Calculated properties

pristine (111) facet of Rh, ordered monolayer of the alcohol C18H38O (R-OH → RO* + ½ H2, R = octadecyl) by BEEF-vdW on rev-vdW-DF2 geometries (remark: this kind of calculation missed its lab check) => packing density with the lowest energy per molecule (out of 4.02, 4.6 and 5.36) 4.02 molecules/nm²
bare (10-10)-oriented AlN surface, ordered monolayer of the phosphonic acid C2H7O3P (R-PO(OH)2 → RPO3H* + H*, R = ethyl, H* on a surface anion) by BEEF-vdW on rev-vdW-DF2 geometries (remark: this kind of calculation missed its lab check; at one density or more, protons moved, so the layer isn't quite the equation's product; at one density or more, the molecules pull a cation off the surface, and may etch it) => packing density with the lowest energy per molecule (out of 2.59, 3.24 and 4.32) 3.24 molecules/nm²